An ordered monolayer of the phosphonic acid C10H6F17O3P (R-PO(OH)2 → RPO3* + H2, R = 1H,1H,2H,2H-perfluorodecyl) on unmodified copper (111) (surface density 3.04 molecules per nm², 1 in each cell) was studied in optB88-vdW on rev-vdW-DF2 geometries (remark: not checked against measurements), where its average reaction energy per adsorbate (uncoated surface and gas as reference, negative = favourable) equals -1.82 eV.
An ordered monolayer of the thiol C8H18S (R-SH → RS* + ½ H2, R = octyl) on unmodified tungsten (110) (surface density 3.54 molecules per nm², 1 in each cell) was studied in optB88-vdW on rev-vdW-DF2 geometries (remark: not checked against measurements), where its average reaction energy per adsorbate (uncoated surface and gas as reference, negative = favourable) equals -3.11 eV.
An ordered monolayer of the phosphonic acid C8H19O3P (R-PO(OH)2 → RPO3H* + H*, R = octyl, H* on a surface anion) on bare rutile TiO2(110) (2.61 molecules per nm², 1 per cell) was studied in r²SCAN+rVV10 on rev-vdW-DF2 geometries (remark: not checked against measurements; sensitive to the slab's thickness), where its average reaction energy per adsorbate (uncoated surface and gas as reference, negative = favourable) equals -3.44 eV.
An ordered monolayer of the phosphonic acid C11H25O4P (R-PO(OH)2 → RPO3H* + H*, R = 11-hydroxyundecyl, H* on a surface anion) on adsorbate-free α-Al2O3(0001) (surface density 5.11 molecules per nm², 1 in each cell) was studied in optB88-vdW on rev-vdW-DF2 geometries (remark: not checked against measurements; protons moved, so the layer isn't quite the equation's product; includes a rearrangement of the surface), where its average reaction energy per adsorbate (uncoated surface and gas as reference, negative = favourable) equals -4.87 eV.
An ordered monolayer of the silanetriol C11H27NO3Si (O-H* + R-Si(OH)3 → O-Si(OH)2R* + H2O, R = 11-aminoundecyl) on α-cristobalite SiO2(101) slab with a single-silanol surface coverage of 4.9 per nm² (surface density 2.45 molecules per nm², 1 in each cell) was studied in BEEF-vdW on rev-vdW-DF2 geometries (remark: not checked against measurements; the silanes aren't cross-linked), where its average reaction energy per adsorbate (uncoated surface and gas as reference, negative = favourable) equals -1.47 eV.
Within BEEF-vdW on rev-vdW-DF2 geometries, an ordered monolayer of the phosphonic acid C2H7O3P (R-PO(OH)2 → RPO3H* + H*, R = ethyl, H* on a surface anion) on bare monoclinic HfO2(001) (3.79 molecules per nm², 1 per cell) (remark: not checked against measurements) is found to have an average reaction energy per adsorbate (uncoated surface and gas as reference, negative = favourable) of -2.68 eV.
Within r²SCAN+rVV10 on rev-vdW-DF2 geometries, an ordered monolayer of the thiol C7H8S (R-SH → RS* + ½ H2, R = benzyl) on bare Ru(0001) (3.17 molecules per nm², 1 per cell) (remark: not checked against measurements) is found to have an average reaction energy per adsorbate (uncoated surface and gas as reference, negative = favourable) of -2.87 eV and a WF of the uncoated surface of 5.17 eV.
An ordered monolayer of the carboxylic acid C12H24O2 (R-COOH → RCOO* + ½ H2, R = undecyl) on unmodified molybdenum (110) (surface density 3.58 molecules per nm², 1 in each cell) was studied in optB88-vdW on rev-vdW-DF2 geometries (remark: not checked against measurements; a carboxylate has bent over, and binds through its carbon too), where its average reaction energy per adsorbate (uncoated surface and gas as reference, negative = favourable) equals -3.60 eV.
Within optB88-vdW on rev-vdW-DF2 geometries, an ordered monolayer of the thiol C12H23F3S (R-SH → RS* + H*, R = 12,12,12-trifluorododecyl, H* on a surface anion) on pristine Cu2O(111) (surface density 2.15 molecules per nm², 2 in each cell) (remark: not checked against measurements; a non-stoichiometric surface may be more stable; includes a rearrangement of the surface) is found to have an average reaction energy per adsorbate (uncoated surface and gas as reference, negative = favourable) of -3.33 eV.
Within rev-vdW-DF2, an ordered monolayer of the phosphonic acid C10H6F17O3P (R-PO(OH)2 → RPO3* + H2, R = 1H,1H,2H,2H-perfluorodecyl) on pristine TiN(100) (surface density 3.74 molecules per nm², 2 in each cell) (remark: not checked against measurements) is found to have an average reaction energy per adsorbate (uncoated surface and gas as reference, negative = favourable) of -3.58 eV, a reaction energy per unit area relative to the uncoated surface and gas-phase molecules (negative = favorable) of -13.4 eV/nm² and a WF of the uncoated surface of 3.18 eV.
An ordered monolayer of the alkyne C6H10 (Si-H* + R-C≡CH → Si-CH=CHR*, R = butyl) on Si(111), with one H on each top Si atom (5.21 molecules per nm², 2 per cell) was studied in rev-vdW-DF2 (remark: not checked against measurements), where its average reaction energy per adsorbate (uncoated surface and gas as reference, negative = favourable) equals -2.06 eV and its reaction energy per unit area relative to the uncoated surface and gas-phase molecules (negative = favorable) equals -10.7 eV/nm².
Within BEEF-vdW on rev-vdW-DF2 geometries, an ordered monolayer of the thiol C12H23F3S (R-SH → RS* + H*, R = 12,12,12-trifluorododecyl, H* on a surface anion) on bare monoclinic WO3(001) (1.84 molecules per nm², 1 per cell) (remark: not checked against measurements; protons moved, so the layer isn't quite the equation's product) is found to have an average reaction energy per adsorbate (uncoated surface and gas as reference, negative = favourable) of -1.38 eV.
Within optB88-vdW on rev-vdW-DF2 geometries, an ordered monolayer of the thiol C18H38S (R-SH → RS* + ½ H2, R = octadecyl) on unmodified silver (111) (surface density 5.56 molecules per nm², 2 in each cell) (remark: not checked against measurements; without the metal adatoms that real thiolates bind) is found to have an average reaction energy per adsorbate (uncoated surface and gas as reference, negative = favourable) of -2.79 eV.
An ordered monolayer of the carboxylic acid C13H26O2 (R-COOH → RCOO* + ½ H2, R = dodecyl) on unmodified gold (111) (surface density 4.58 molecules per nm², 1 in each cell) was studied in BEEF-vdW on rev-vdW-DF2 geometries (remark: not checked against measurements; without the herringbone reconstruction), where its average reaction energy per adsorbate (uncoated surface and gas as reference, negative = favourable) equals -0.24 eV and its WF of the uncoated surface equals 5.34 eV.